Simulation summary

## gas-phase insertion TaH3Cp2 + SiH2 → TaH2(SiH3)Cp2
transition-state theory with Eckart tunneling on PW6B95-D3(BJ)//ωB97X-D3(BJ) results
remark: the same calculation in ωB97M-V missed its lab check on rates; in ωB97M-V at 300 °C it's limited by collisions, so only an upper bound; overstated, as the saddle lies below the reactants; may be far slower at low pressure
log10 of the rate constant in cm³ molecule⁻¹ s⁻¹ (100 °C, high-pressure limit): -9.4
log10 of the rate constant in cm³ molecule⁻¹ s⁻¹ (200 °C, high-pressure limit): -9.3
log10 of the rate constant in cm³ molecule⁻¹ s⁻¹ (300 °C, high-pressure limit): -9.3
log10 of the rate constant in cm³ molecule⁻¹ s⁻¹ (400 °C, high-pressure limit): -9.2

## silyl-transfer reaction TaI<sub>5</sub> + SiHCl<sub>3</sub> → Ta(SiCl<sub>3</sub>)I<sub>4</sub> + HI in the gas phase
transition-state theory with Eckart tunneling on ωB97M-V//ωB97X-D3(BJ) results
remark: not checked against measurements
log10 of the rate constant in cm³ molecule⁻¹ s⁻¹ (100 °C, high-pressure limit): -32.2
log10 of the rate constant in cm³ molecule⁻¹ s⁻¹ (200 °C, high-pressure limit): -28.8
log10 of the rate constant in cm³ molecule⁻¹ s⁻¹ (300 °C, high-pressure limit): -26.6
log10 of the rate constant in cm³ molecule⁻¹ s⁻¹ (400 °C, high-pressure limit): -25.0

## the gas-phase protolysis NbCl4F + HF → NbCl3F2 + HCl
transition-state theory with Eckart tunneling on r²SCAN-D4//ωB97X-D3(BJ) results
remark: the same calculation in ωB97M-V missed its lab check on rates
log10 of the rate constant in cm³ molecule⁻¹ s⁻¹ (100 °C, high-pressure limit): -11.6
log10 of the rate constant in cm³ molecule⁻¹ s⁻¹ (200 °C, high-pressure limit): -11.8
log10 of the rate constant in cm³ molecule⁻¹ s⁻¹ (300 °C, high-pressure limit): -11.9
log10 of the rate constant in cm³ molecule⁻¹ s⁻¹ (400 °C, high-pressure limit): -12.0

## ligand-exchange pathway from Ti(CH<sub>3</sub>)<sub>2</sub>I<sub>2</sub> + Al(CH<sub>3</sub>)<sub>3</sub> to Ti(CH<sub>3</sub>)<sub>3</sub>I + Al(CH<sub>3</sub>)<sub>2</sub>I in the gas phase
transition-state theory with Eckart tunneling on ωB97M-V//ωB97X-D3(BJ) results
remark: not checked against measurements; a lower saddle may exist; part of the path wasn't followed, so the barrier may be higher
log10 of the rate constant in cm³ molecule⁻¹ s⁻¹ (100 °C, high-pressure limit): -18.9
log10 of the rate constant in cm³ molecule⁻¹ s⁻¹ (200 °C, high-pressure limit): -18.2
log10 of the rate constant in cm³ molecule⁻¹ s⁻¹ (300 °C, high-pressure limit): -17.7
log10 of the rate constant in cm³ molecule⁻¹ s⁻¹ (400 °C, high-pressure limit): -17.4

## the gas-phase oxidative addition Pt(CH3)2(cod) + GeH4 → PtH(GeH3)(CH3)2(cod), cod: 1,5-cyclooctadiene
transition-state theory with Eckart tunneling on r²SCAN-D4//ωB97X-D3(BJ) results
remark: the same calculation in ωB97M-V missed its lab check on rates; may be far slower at low pressure
log10 of the rate constant in cm³ molecule⁻¹ s⁻¹ (100 °C, high-pressure limit): -23.3
log10 of the rate constant in cm³ molecule⁻¹ s⁻¹ (200 °C, high-pressure limit): -21.4
log10 of the rate constant in cm³ molecule⁻¹ s⁻¹ (300 °C, high-pressure limit): -20.2
log10 of the rate constant in cm³ molecule⁻¹ s⁻¹ (400 °C, high-pressure limit): -19.3

## insertion reaction Si(CH<sub>3</sub>)<sub>4</sub> + GeH<sub>2</sub> → CH<sub>3</sub>GeH<sub>2</sub>Si(CH<sub>3</sub>)<sub>2</sub>CH<sub>3</sub> in the gas phase
transition-state theory with Eckart tunneling on PBE0-D3(BJ)//ωB97X-D3(BJ) results
remark: the same calculation in ωB97M-V missed its lab check on rates; may be far slower at low pressure
log10 of the rate constant in cm³ molecule⁻¹ s⁻¹ (100 °C, high-pressure limit): -21.5
log10 of the rate constant in cm³ molecule⁻¹ s⁻¹ (200 °C, high-pressure limit): -19.9
log10 of the rate constant in cm³ molecule⁻¹ s⁻¹ (300 °C, high-pressure limit): -18.8
log10 of the rate constant in cm³ molecule⁻¹ s⁻¹ (400 °C, high-pressure limit): -18.0

## the gas-phase protolysis Ta((CH3)3CN)(N(CH3)2)3 + CH3OH → Ta((CH3)3CN)(N(CH3)2)2(CH3O) + HN(CH3)2
transition-state theory with Eckart tunneling on PW6B95-D3(BJ)//ωB97X-D3(BJ) results
remark: the same calculation in ωB97M-V missed its lab check on rates; overstated, as the saddle lies below the reactants
log10 of the rate constant in cm³ molecule⁻¹ s⁻¹ (100 °C, high-pressure limit): -13.1
log10 of the rate constant in cm³ molecule⁻¹ s⁻¹ (200 °C, high-pressure limit): -13.5
log10 of the rate constant in cm³ molecule⁻¹ s⁻¹ (300 °C, high-pressure limit): -13.7
log10 of the rate constant in cm³ molecule⁻¹ s⁻¹ (400 °C, high-pressure limit): -13.8

## gas-phase ligand exchange W((CH3)3CN)2(N(CH3)2)2 + BH3 → WH((CH3)3CN)2(N(CH3)2) + BH2N(CH3)2
transition-state theory with Eckart tunneling on r²SCAN-D4//ωB97X-D3(BJ) results
remark: not checked against measurements; in ωB97M-V at 300 °C it's limited by collisions, so only an upper bound; overstated, as the saddle lies below the reactants
log10 of the rate constant in cm³ molecule⁻¹ s⁻¹ (100 °C, high-pressure limit): -9.2
log10 of the rate constant in cm³ molecule⁻¹ s⁻¹ (200 °C, high-pressure limit): -9.2
log10 of the rate constant in cm³ molecule⁻¹ s⁻¹ (300 °C, high-pressure limit): -9.1
log10 of the rate constant in cm³ molecule⁻¹ s⁻¹ (400 °C, high-pressure limit): -9.1